Simulation summary

1. orthorhombic Mn₃Se₂S₄ [#61]: r2SCAN meta-GGA mass per unit volume 4.22 g/cm^3, E_compound − E_competing phases 87 meV per atom, cohesive energy per atom 3.62 eV atom⁻¹
2. monoclinic Zn₃MgO₄ [#8]: r²SCAN+rVV10 atomic volume 11.7 A^3/atom
3. CoTi2O2(PO4)2 [P21/c]: Boltzmann equation in r²SCAN+U (remark: without scattering by spins) r2SCAN+U Boltzmann-transport phonon thermal conductivity anisotropy factor (highest/lowest direction) at T = 300 K 1.32, lattice thermal conductivity along the least conductive direction at 300 K (BTE, r2SCAN+U) 4.22 W/mK, average lattice thermal conductivity at 300 K from the Boltzmann transport equation with r2SCAN+U 4.77 W/mK, r2SCAN+U direction-averaged lattice thermal conductivity κ_L for 50 nm grains at 300 K 3.2 W/mK
4. trigonal ScY₂N₃ [#164], temperature: 300, bands: hse06, carriers: electrons, doping: 19: perturbation theory (r²SCAN) ion-clamped dielectric constant passed to AMSET 9.9
5. BiTeS3 [P21/m]: r²SCAN+rVV10 magnetization M 0.00 μB/atom
6. MgHg4Te5 [I-4m2]: r²SCAN+rVV10 bulk elastic modulus 42 GPa
7. rhombohedral Th₃PN₃ [#160], temperature: 600, bands: hse06, doping: 19: r²SCAN's bands fitted to HSE06's (with spin-orbit coupling) HSE06+SOC band gap of the bands used (negative for band overlap) 1.91 eV
8. monoclinic Ta₂FeMg₂O₈ [#15]: r²SCAN+U atomic volume 11.3 A^3/atom
9. hexagonal HgAs₂ [#194]: optB86b-vdW E_form 0.04 eV atom⁻¹
10. Zr3V3N [Fd-3m]: r2SCAN meta-GGA magnetization M 0.01 μB/atom
11. Th2CuC2 [I4/mmm]: r2SCAN meta-GGA plasma energy ħω_p (r2SCAN) 3.68 eV, line resistivity at 8 nm linewidth and 300 K (square cross-section, r2SCAN) 56.1 micro-ohm cm, ρ_ph(77 K) from Ziman's formula with r2SCAN 3.34 micro-ohm cm, τ_Drude (300 K, r2SCAN) 11.1 fs, phonon-limited TCR at 300 K 0.427 % per K, ratio of the largest to the smallest principal resistivity calculated with r2SCAN 1.11
12. orthorhombic CuNiCoGe₂ [#51]: r2SCAN meta-GGA bulk elastic modulus 157 GPa
13. orthorhombic Sn₂Li₄H [#65]: r2SCAN meta-GGA shear modulus 29 GPa, E-modulus 67 GPa
14. InAsO3 [Pnma], temperature: 300: Boltzmann equation in r²SCAN lattice thermal conductivity (κ_xx + κ_yy + κ_zz)/3 at 300 K in r2SCAN 8.2 W/mK, lattice contribution to the thermal conductivity along the least conducting axis at 300 K, calculated by solving the BTE with the r²SCAN functional 7.48 W/mK, r2SCAN Boltzmann-transport lattice thermal conductivity anisotropy (highest/lowest direction) at 300 K 1.15, r2SCAN Boltzmann-equation mean phonon linewidth relative to frequency at 300 K 1.82 %, off-diagonal share of the lattice thermal conductivity at 300 K from r2SCAN Boltzmann transport 4.49 %
15. cubic MnCo₄S₈ [#216], temperature: 300, mass of: Mn, mass: 300.0: Boltzmann equation in r²SCAN, with Mn's mass set to 300 (remark: without scattering by electrons or spins; metallic, and in good metals electrons carry most of the heat; the lattice part leaves out scattering by electrons, so may be too high) directionally averaged κ_L at 300 K from the r2SCAN phonon BTE with one element's mass altered 9.28 W/mK, largest eigenvalue of κ_lat (r2SCAN, phonon BTE, T = 300 K, one element's mass altered) 9.28 W/mK, minimum over directions of the lattice thermal conductivity κ_l at 300 K from r2SCAN Boltzmann transport with mass substitution on one element 9.28 W/mK, κ_lat anisotropy ratio (max/min) at 300 K from the r2SCAN phonon BTE with mass substitution on a single element 1.00, direction-averaged κ_L at 300 K without isotope scattering (r2SCAN phonon BTE, modified atomic mass for one element) 9.30 W/mK, a-axis lattice thermal conductivity κ_lat at 300 K with mass substitution on one element (r2SCAN, phonon BTE) 9.28 W/mK
16. LiNbO3-type SnZnO₃ [#161]: PBEsol, with the gap widened to HSE06's optical dielectric constant ε_∞ with the gap opened to match HSE06 4.2, static permittivity ε_s (HSE06-corrected band gap) 17.2